First-principles data

SrPdCl6 in R-3 by DFT (LDA) -> lowest optical phonon at the zone centre (negative if imaginary) 72.86 cm⁻¹
cobalt palladium oxide CoPdO$_3$ in R-3, No. 148 by MACE-MPA-0 (machine-learned potential) -> volume 11.0 Å³ per atom